- adsorbate-free Cu(100) surface, ordered monolayer of the phosphonic acid C11H25O3P (R-PO(OH)2 → RPO3H* + ½ H2, R = undecyl), 3.94 molecules per nm², 1 per cell: rev-vdW-DF2 (remark: this kind of calculation missed its lab check; such tilts were far too large) tail-group tilt (from surface normal) 47 degrees